Compound, Space group, System, Theory, Remark, Result, experimental value
(110)-oriented monoclinic InTlF₃ surface, "C2/m, no. 12", 8.4 Å thick layer, vdW-DF3-opt1, doubtful: it includes the strain energy of another functional's geometry, surface formation energy 0.31 J m⁻², -
trigonal SiBi₄Te₇, "P3̄m1, no. 164", "lead incorporated on the bismuth sublattice (site 2 of 2), 25% Pb-doped", r2SCAN+rVV10, -, lattice parameter along the a axis 4.309 angstrom; c-axis lattice parameter 24.18 angstrom; average bond length at the dopant site (6 nearest neighbors) 3.190 angstrom; relative change in volume per atom -2.082 %, -
monoclinic TiHfGe₂O₈, "P2, no. 3", "neutral hydrogen interstitial, 24-atom simulation cell, with respect to the elemental phases", MACE-MPA-0 (machine-learned potential), -, defect formation energy -0.49 eV, -
monoclinic Sc₅GeSe₅, "C2/m, no. 12", -, DFT (PBEsol), -, calculated bandgap 0.00 eV, -
orthorhombic AlTl₂F₅, "Cmcm, no. 63", "indium incorporated on the thallium sublattice, substituted fraction x = 1/8", HSE06 hybrid DFT, -, calculated widest band gap in the vicinity of the Fermi level 3.901 eV; calculated electronic gap between occupied and empty levels 3.901 eV, -
Ta4Pd, Fmmm, "(010) surface, 4.5 Å film", DFT (PBEsol), -, N(E) within ~0.2 eV of EF 1.003 states/eV per atom, -
(100)-oriented tetragonal TiZnBaSe₄ surface, "P4/nbm, no. 125", 16.3 Å thick layer, vdW-DF-cx, -, ionization energy 5.82 eV, -
(101̄0)-oriented hexagonal CoIrTa surface, "P6₃/mmc, no. 194", 14.6 Å thick layer, HISS+SOC, doubtful: it includes the strain energy of another functional's geometry, surface formation energy 2.81 J m⁻², -
rhombohedral Al₆C₃N₂, "R3̄m, no. 166", "manganese incorporated on the aluminum sublattice (next to 1 C and 3 N), substituted fraction x = 1/24", SCAN+rVV10, -, total spin magnetic moment of the cell 4 μB; highest spin moment of any atom 4.007 μB, -
monoclinic Sn₂CdI₆, "C2/m, no. 12", -, rVV10, -, bulk modulus B 18 GPa, -
monoclinic NbSe₂I₂, "C2/m, no. 12", "two-dimensional crystal, 2-layer", HSE06+D3, -, calculated minimum direct band gap 2.018 eV, -
rhombohedral FeNaK₃Cl₆, "R3̄c, no. 167", "rubidium incorporated on the potassium sublattice, substituted fraction x = 1/12", HSE06 hybrid DFT, "doubtful: the cells may differ in a second way, such as a distortion that only some of them made, so their differences needn't come from the stated change", calculated widest band gap in the vicinity of the Fermi level 3.898 eV; calculated electronic gap between occupied and empty levels 3.898 eV, -
tetragonal Cs₂GeI₄, "I4/mmm, no. 139", "neutral antisite iodine on the germanium sublattice, 35-atom simulation cell, with respect to the elemental phases", PET-OMat-S+D3(BJ) (machine-learned potential), -, defect formation energy 1.64 eV, -
tetragonal SnPd₅Se₂, "I4/mmm, no. 139", "two-dimensional crystal, layer count 1", HSEsol, -, work function 5.15 eV, -
tetragonal NbCa₆O₈, "I4/mmm, no. 139", "neutral carbon interstitial, 30-atom simulation cell, with respect to the elemental phases", SevenNet-0 (machine-learned potential), -, defect formation energy 1.45 eV, -
Ir2CoGe4, C2/m, "(110) surface, 9.8 Å film", r2SCAN+rVV10, -, N(E) within ~0.2 eV of EF 0.577 states/eV per atom, -
tetragonal CuRh₃Sc₄, "P4/mmm, no. 123", -, BEEF-vdW, -, N(E) within ~0.4 eV of EF 0.534 states/eV per atom, -
InGa2AlAs4, Amm2, -, HSE06 hybrid DFT, -, calculated widest band gap in the vicinity of the Fermi level 1.224 eV; calculated electronic gap between occupied and empty levels 1.224 eV, -
monoclinic Y₄SeS₃Te₂, "C2, no. 5", -, HSE06 hybrid DFT, -, mean atomic volume 30.7 Å3/atom, -
D019 GaMn₃, "P6₃/mmc, no. 194", -, HSE06 hybrid DFT, not the ground state, N(E) within ~0.4 eV of EF 0.507 states/eV per atom; spin polarization ratio near the Fermi energy -49.36 %; highest spin moment of any atom 4.072 μB, "ordered moment = 2.4 μB (D0_19, for Mn)"
LaPd6Te2, I4mm, "(100) surface, 4.1 Å film", HSE06 hybrid DFT, -, N(E) within ~0.2 eV of EF 0.417 states/eV per atom, -
monoclinic WTiO₅, "Cm, no. 8", -, HISS, -, calculated minimum direct band gap 4.212 eV, -
(010)-oriented orthorhombic Ti₅Sb surface, "Cmmm, no. 65", 6.5 Å thick layer, HSE06 hybrid DFT, -, work function 4.36 eV, -
trigonal Al₆AuAg₅Sc₆, "P3, no. 143", -, r2SCAN meta-GGA, -, ρ 5.805 g cm⁻³; average distance from each atom to its closest neighbor 2.734 angstrom; lattice parameter along the a axis 7.419 angstrom; c-axis lattice parameter 7.008 angstrom; Au–neighbour distance averaged over the 9 closest atoms 2.812 angstrom; Ag–neighbour distance averaged over the 9 closest atoms 2.808 angstrom, -
FeB-type TiB, -, "selenium incorporated on the boron sublattice, substituted fraction x = 1/16", r2SCAN+SOC, -, N(E) within ~0.4 eV of EF 0.458 states/eV per atom, -
(010)-oriented monoclinic AgTeI surface, "C2/m, no. 12", 10.5 Å thick layer, DFT-LDA, -, work function 5.60 eV, -
(110)-oriented tetragonal ZrHf₄C₂N₃ surface, "I4mm, no. 107", 9.1 Å thick layer, DFT (PBEsol), -, surface formation energy 1.68 J m⁻², -
Zr4SnSe5Te5, P3m1, "As substituting for Te (site 5 of 5), 1 in 15", r2SCAN meta-GGA, doubtful: it includes the strain energy of another functional's geometry, substitutional energy 1.30 eV, -
Al2In13Ga9Se24, P3, far pair, SG4, doubtful: it includes the strain energy of another functional's geometry, energy of the pair relative to the two isolated defects -0.072 eV, -
MoSi2-type PdTi₂, -, "gallium incorporated on the palladium sublattice, substituted fraction x = 1/9", DFT (PBEsol), -, substitutional energy 0.54 eV, -
(100)-oriented orthorhombic NiRb₂As₂ surface, "Cmcm, no. 63", 6.8 Å thick layer, BEEF-vdW, -, work function 2.14 eV, -
TiTaAl2, P4/mmm, "neutral Al vacancy, 32-atom cell, from the pure elements", r2SCAN+D3(BJ), -, defect formation energy 3.29 eV, -